| Compound | Space group | System | Functional | Remark | Computed band gap [eV] | observed |
|---|---|---|---|---|---|---|
| ReIr5 | #65 | (001)-plane biaxial strain: +1.5% | WC | - | 0.00 | - |
| Lu2NiZnSi2 | #25 | - | r2SCAN+rVV10 | - | 0.00 | - |
| UCdNAs | R-3m | - | HSE | - | 0.00 | - |
| InAlPb2 | P4/mmm | - | HSE | doubtful: it relaxed to a cell whose proportions differ from the given one's by over 8% | 0.00 | - |
| GeS2 | #92 | - | HSE | - | 2.92 | GeS2 (phase not stated): band gap 3.4 eV |
| Mg3STe2 | #44 | - | HSE | - | 2.83 | - |
| MgZrN2 | R-3m | +2% biaxial strain in the (0001) plane | QSGW | doubtful: the step to a band edge, which was taken from another method's bands, may not hold here | 2.40 | - |
| POFCl2 | P21/c | at 2 GPa | evGW0@PBEsol | - | 9.05 | - |